Simulation summary

According to optB86b-vdW, Pt<sub>2</sub>AuIn [P4/mmm] has an E<sub>f</sub> of -0.32 eV atom⁻¹.